CaSnO$_{2}$(OH)$_{2}$ (space group P2$_{1}$/c) by r2SCAN+rVV10 → shear elastic modulus 67 GPa, Young's modulus 171 GPa
Ti$_{2}$Cu$_{5}$In (space group P4/mmm) by r²SCAN → calculated energy band gap 0.00 eV
scandium oxide (space group C2/m) by GGA-PBE → magnetization M 0.00 μB per atom
Tl4PtS2Cl2 (space group Pbam) by r²SCAN → volume 26.2 Å3/atom
Cs$_{2}$PuO$_{4}$ (space group I4/mmm) by r²SCAN → ρ$_{calc}$ 6.68 g/cc, E$_{compound}$ − E$_{competing}$ phases -69 meV per atom, cohesive energy 4.74 eV/atom
AgBaGdTe3 (space group Cmcm) by GGA-PBE → ρ$_{calc}$ 6.53 g/cc, cohesive energy 3.85 eV/atom
NiPdPt$_{2}$O$_{6}$ (space group Pbam) by r2SCAN+U → magnetization M 0.00 μB per atom
lithium perrhenate (space group Cm) by GGA-PBE → ρ$_{calc}$ 2.57 g/cc, E$_{compound}$ − E$_{competing}$ phases 21 meV per atom, cohesive energy 5.57 eV/atom; vs experiment: LiReO4 (P-1): density = 4.81 g/cm³
Li$_{3}$TaS$_{4}$ (space group I$\bar{4}$3m) by HSE → enthalpy of formation -1.17 eV/atom
LiSn$_{2}$P$_{2}$ (space group R$\bar{3}$m) by r²SCAN → volume 22.3 Å3/atom
KCoAs (space group P4/nmm) by r²SCAN → volume 27.0 Å3/atom
LiBeGe (space group P$\bar{6}$m2) by r²SCAN → enthalpy of formation -0.13 eV/atom